DFT results

Calculations on a surface Ir atom (bonded to O and 9 Ir, and to Sn of the adsorbate; 1.2 Å below the adsorbate-free surface's top heavy atom) beside intact adsorbed Sn(NMe2)4 on Ir(111)-(2×2)-O (θ = 1/4, fcc sites) (surface concentration Γ = 0.98 nm⁻²) with RPBE ΔSCF on r2SCAN+rVV10 geometries (remark: its lab check passed, but had no case like this; partly dissociated, with a bond stretched by over 18%) yield an EB(Ir 4f7/2) (EF = 0, calibrated to one experimental line) of 60.75 eV and an Ir 4f7/2 CLS relative to the substrate component of -0.05 eV.